Computed values

At the r2SCAN level, monoclinic Sr$_{12}$GeAs$_{3}$N$_{4}$ (Pm) (species: N2, start: crystal) shows a mass that the first step gives off as N2 of 0.50 %.